Computed values

HSE gives cubic SrRuO3 in Pm-3m (remark: not the ground state) a net magnetic moment μ of 0.40 μB/atom. As measured, SrRuO3 (GdFeO3-type orthorhombic perovskite, Pnma) has a saturation moment per atom of 0.32 μB (approximate). rigid-ion Morse (force field) predicts that GeSi2O6 in C222, #21 (+2.4% biaxial strain in the (100) plane) has a total energy per atom referenced to zero strain of 10.32 meV/atom and an average in-plane stress (tensile positive) of 4.639 GPa. PET-OMat-S (machine-learned potential) predicts that Mn3Ir3Sn2 in P4mm, #99 has an atomic volume of 15.5 Å3/atom. PET-OMat-S (machine-learned potential) gives MoCo3GeSi3 in R3, #146 (remark: without LO-TO splitting) a highest optical phonon frequency at Γ of 417 cm^-1.